Calculated properties

1. defect chalcopyrite HgGa$_{2}$Se$_{4}$ (space group #82), -2% biaxial strain parallel to (110): GLLB-SC theoretical VBM–CBM gap 1.74 eV [measured: unstrained HgGa2Se4 (defect chalcopyrite, I-4): band gap = 1.95 eV (298 K)]